DFT results

[r²SCAN] Ti2NbRh2Au2 [I4/mmm] (remark: the magnetic order is undecided): maximum magnetic moment on an individual atom = 0.42 Bohr magnetons, saturation magnetisation μ_0M_s = 0.00 T, absolute spin polarisation at the Fermi level = 0.00 %, energy advantage of parallel spin alignment over the best alternative arrangement = -1 meV per magnetic atom
[r²SCAN] Ti10O19 [C2/m]: formation enthalpy = -3.3 eV/atom [expt.: Ti10O19 (phase not stated): formation enthalpy = -8967.7 kJ/mol (298 K)]
[r²SCAN] LaIn2GaN4 [I-42m]: volume = 16 A^3/atom
[r²SCAN] RbTl₃Ca₈CoTa₁₀NbO₃₉ [P1, No. 1]: ρ = 6.70 g/cc, atomization energy per atom = 6.54 eV/atom